a-In–Ga–Zn–O with cation ratio In:Ga:Zn = 10:1:1, In atom (bonded to 4 O; to 5 O without the defect; 2.46 Å from the defect) at an O vacancy (charge 0; the missing O was bonded to 2 In, 1 Ga and 1 Zn; nearest metals In at 1.4 Å, Ga at 1.7 Å, In at 2.5 Å, Zn at 2.6 Å and In at 3.5 Å) | LAK on r²SCAN geometries (remark: such values missed their lab check, which had only other elements; a learned potential made the glass) | ¹¹⁵In quadrupolar coupling constant C_Q -195 MHz
dried amorphous SiO2, with strained, exposed Si and 1.4 free OH per nm², Hf atom (bonded to 2 H and 12 C) of intact adsorbed HfCp2Me2, coverage 0.69 per nm² | PBEsol ΔSCF on r²SCAN+rVV10 geometries (remark: its lab check passed, but had no case like this; one small patch, and a learned potential made the glass; the surface is metastable, as it has a lower form; partly dissociated, with a bond stretched by over 18%; its calibration, in a metal, may not carry over; at best metastable, as a reacted form is lower; less sure for a transition metal in a compound) | BE(Hf 4f7/2) relative to E_vac of the surface prior to adsorption (single-line experimental calibration) 22.59 eV
a-In–Ga–Zn–O with cation ratio In:Ga:Zn = 2:1:2, O atom (bonded to 1 In, 1 Ga and 2 Zn; to 1 In and 2 Zn without the defect; 3.92 Å from the defect) at an O vacancy holding one H (charge -1; as H on metal; the missing O was bonded to 1 Ga and 3 Zn; nearest metals Zn at 1.7 Å, Ga at 2.1 Å, Zn at 2.5 Å, Zn at 2.8 Å and In at 2.8 Å) | r²SCAN (remark: not checked against measurements; a learned potential made the glass; it may ionize in a larger cell; metals trap two of the electrons, and in HSE06 such forms are almost never as stable as charge +1; without the cell's charged background, about 0.2 eV higher per unit of positive charge; with the core hole its sign may differ) | initial-state O 1s core-level binding energy shift relative to the O average in the defect-free film -0.48 eV | initial-state O 1s core-level shift (CLS) from the same atom's binding energy in the pristine structure 0.01 eV
aqueous Si–Si hydrolysis of the silicon model cluster Si(OH)3–SiH2SiH3, associative pathway in pure water, 3 extra explicit H2O | PBE0-D3(BJ)/SMD//B3LYP-D4 (remark: this method missed its lab check; the change with temperature is unreliable) | lg(k/s⁻¹) per bond from Eyring theory in pure H2O at 80 °C -1.2 | lg(k/s⁻¹) per bond from Eyring theory in pure H2O at 160 °C -0.3
SiH3N(CH3)2* → N(CH3)2* + SiH3* step on a mixed Ni/Si-terminated NiSi(111) slab carrying 1.9 co-adsorbed Cp per nm², supercell area of 1.54 nm² | harmonic transition-state theory on r²SCAN+rVV10//rev-vdW-DF2 (remark: the same calculation in rev-vdW-DF2 missed its lab check on clean surfaces' barriers; an adsorbed state may be short-lived; a lower path, on which other bonds change too, may exist; may be too fast, as any rise to the separated fragments isn't counted) | decadic logarithm of the forward rate coefficient in s⁻¹ at 200 °C 8.1 | decadic logarithm of the forward rate coefficient in s⁻¹ at 300 °C 8.8 | decadic logarithm of the forward rate coefficient in s⁻¹ at 400 °C 9.3
amorphous In-Ga-Zn oxide (In:Ga:Zn = 4:1:1), H atom (neighbours In at 1.77 Å (which has 4 O), Zn at 1.96 Å (4 O); nearest O at 2.38 and 2.48 Å) at interstitial H (charge -1; as H on metal; nearest metals In at 1.8 Å, Zn at 2.0 Å, In at 2.6 Å, Ga at 3.0 Å and Ga at 3.2 Å) | LAK on r²SCAN geometries (remark: such values missed their lab check, which had only other elements; a learned potential made the glass; usually not the lowest form at this charge) | ²H C_Q 0.058 MHz | quadrupolar asymmetry 0.17
Al7BN8 (Cm), iridium replacing boron, atomically ordered alloy | HSE06 | nearest-neighbour Ir–N distance, charge state -1 2.13 Å | off-center displacement of Ir (charge state -1) 0.08 Å | nearest-neighbour Ir–N distance, charge state -2 2.14 Å | off-center displacement of Ir (charge state -2) 0.37 Å | nearest-neighbour Ir–N distance, charge state -3 2.19 Å | off-center displacement of Ir (charge state -3) 0.53 Å
ZnO (zinc monoxide), defect pair of magnesium replacing zinc and copper replacing zinc, q = 0, S = 1/2, approximately C1 symmetry | HSE06 | total copper spin population 0.81 electrons | total magnesium spin population 0.00 electrons | total oxygen spin population 0.18 electrons | total zinc spin population 0.01 electrons